## Mo3B2 (P4/mbm, #127)
r²SCAN results
calculated VBM–CBM gap: 0.00 eV

## Cs2PbSnTe4 (P-1)
HSE results
calculated VBM–CBM gap: 1.75 eV

## Rb10K9InN60 (P1, #1)
HSE results
calculated VBM–CBM gap: 4.60 eV

## AgTiF7 (P2/c)
HSE results
calculated VBM–CBM gap: 2.77 eV

## titanium(IV) oxide (Pbcn, #60)
HSE results
calculated VBM–CBM gap: 3.54 eV
experimental value: TiO2 (tetragonal): band gap = 3.1 eV

## GaFeLa2O6 (R32, #155)
HSE results
calculated VBM–CBM gap: 3.98 eV

## Rh2HoP2 (P-3m1, #164)
r²SCAN results
remark: 4f levels left out
calculated VBM–CBM gap: 0.00 eV

## Al2CuNiTa2 (C2/m, #12)
r²SCAN results
calculated VBM–CBM gap: 0.00 eV

## AgCuGa2O4 (P-6m2)
HSE results
calculated VBM–CBM gap: 1.63 eV

## natisite-type TiLi2GeO5
r²SCAN results
calculated VBM–CBM gap: 4.11 eV

## PdSr2O3 (Immm, #71), start: r²SCAN
GW (G0W0 from r2SCAN) results
calculated VBM–CBM gap: 2.18 eV

## IrNiSi2 (Pmn2_1, #31)
r²SCAN results
calculated VBM–CBM gap: 0.00 eV

## Ca4Ni4MoO3(PO4)(P2O7)3 (P1)
r2SCAN+U results
calculated VBM–CBM gap: 2.32 eV

## ZnNi4O8 (R-3m)
HSE results
calculated VBM–CBM gap: 1.57 eV

## WP12O24 (C2/m, #12)
HSE results
calculated VBM–CBM gap: 4.31 eV

## MoTe2O7 (P-1, #2)
HSE results
calculated VBM–CBM gap: 3.97 eV

## SnZnCu2SeS3 (P1, #1)
an optimally tuned hybrid with spin-orbit coupling results
calculated VBM–CBM gap: 1.26 eV

## Sn23Sr7Sb2O32 (P1, #1), spin-unpolarized
HSE results
calculated VBM–CBM gap: 1.13 eV

## RbGe2SiP3 (Pmc21)
HSEsol results
calculated VBM–CBM gap: 2.17 eV

## Ta3KS6 (P-62m, #189)
r²SCAN results
calculated VBM–CBM gap: 0.00 eV

## Al4NiFe5 (R3m, #160)
r²SCAN results
calculated VBM–CBM gap: 0.00 eV

## Ta3Y8PbO21 (C2, #5)
r2SCANh results
calculated VBM–CBM gap: 1.93 eV

## LiClF4 (I-4, #82)
HSE results
calculated VBM–CBM gap: 5.58 eV

## C15 lanthanum dialuminide
r²SCAN results
calculated VBM–CBM gap: 0.00 eV
experimental value: band gap = 0 eV (a metal, no gap)